anatase TiO2 with 1 In for Ti and 1 Sb for Ti in 8 formula units, lowest arrangement found, stress-free, space group P1, the ideal anatase cell's axes a ≤ b by PBEsol on r²SCAN+rVV10 geometries (remark: not checked against measurements) → mean Born effective charge of Sb along a 5.63 e, mean Born effective charge of Sb along b 5.95 e, mean Born effective charge of Sb along c 5.30 e, mean Born effective charge of O along a -2.87 e, mean Born effective charge of O along b -2.85 e, mean Born effective charge of O along c -2.56 e
anatase-phase TiO₂ in which 1 La and 1 Sb replace Ti atoms in a cell of 8 formula units, lowest arrangement found, stress-free, space group P1, the ideal anatase cell's axes a ≤ b by PBEsol on r²SCAN+rVV10 geometries (remark: not checked against measurements) → mean Born effective charge of Sb along a 5.67 e, mean Born effective charge of Sb along b 5.88 e, mean Born effective charge of Sb along c 5.09 e, mean Born effective charge of O along a -2.81 e, mean Born effective charge of O along b -2.80 e, mean Born effective charge of O along c -2.52 e